Computed values

* cubic cesium magnesium bromide Cs$_6$MgBr$_8$ (space group Fm-3m): r²SCAN+rVV10 shifted to the HSE06 gap long-wavelength index of refraction 1.60, electronic dielectric constant 2.57, index of refraction at 589 nm 1.63, Abbe value 37, lowest photon energy with direct absorption coefficient α$_{dir}$ ≥ 1 μm⁻¹ 5.00 eV, theoretical blueshift of the absorption onset from the bandgap 0.12 eV
* monoclinic Sr$_2$Au$_2$Zn$_3$ intermetallic (space group C2/m): r2SCAN volume 22.9 Å³ per atom
* tetragonal CaPtZnAl$_2$ intermetallic (space group I4mm): r2SCAN incompressibility 82 GPa
* monoclinic Sc$_4$BiSbSe$_2$ (space group P2/m): r2SCAN ρλ product along the least favorable axis 23.2 ×10⁻¹⁶ Ω m²